Simulation summary

trigonal ordered Cs0.5Na2.5As in P3m1, no. 156
functional: M11
strong optical absorption onset E_onset at 10 μm⁻¹: 4.657 eV
589 nm reflectivity: 11.30 %
n at 589 nm: 2.013
imaginary refractive index (589 nm): 0.000
n at 193 nm: 2.565
imaginary refractive index (193 nm): 1.177

monoclinic Ir2BiSbSe2 in P21, no. 4
functional: TASK
strong optical absorption onset E_onset at 10 μm⁻¹: 1.835 eV
589 nm reflectivity: 48.48 %
n at 589 nm: 5.333
imaginary refractive index (589 nm): 1.138
n at 193 nm: 1.883
imaginary refractive index (193 nm): 2.364